Calculated properties

According to hybrid DFT (HSE06), a Si vacancy with added 3 H near the interface of SiO2 on the polar faces of 4H-SiC (depth 3.2 Å in the 4H-SiC, SiO2 on Si-face (0001), interface 1) (remark: one site in one model; this method missed its lab check) has a transition level above valence band of 4H-SiC (0/-1) of 1.39 eV.